We ran r²SCAN on Yb 4d in YbRu2Ge2 (I4/mmm, No. 139) (reference: fcc ytterbium, in space group 225) and found that its binding energy shift is 0.82 eV, its initial state part of the shift is 0.27 eV and its screening part of the shift is 0.55 eV.